{"formula": "AlB3N4", "sg": "R3m", "case": "(11-20) surface, 5.4 Å slab", "xc": "WC", "remark": "doubtful: it includes the strain energy of another functional's geometry", "surface energy γ [J m⁻²]": 1.37}
{"formula": "Pt4Pd4Bi", "sg": "I4/mmm", "case": "(100) surface, 8.5 Å slab", "xc": "PBEsol", "surface energy γ [J m⁻²]": 1.85}
{"formula": "CeRuSn", "sg": "C2/m", "case": "(001) surface, 14.4 Å slab", "xc": "N12", "remark": "doubtful: it includes the strain energy of another functional's geometry", "surface energy γ [J m⁻²]": 1.30}
{"formula": "Ni3Cu2Ga", "sg": "Cmmm", "case": "(100) surface, 5.5 Å slab", "xc": "LDA", "remark": "doubtful: it includes the strain energy of another functional's geometry", "surface energy γ [J m⁻²]": 2.56}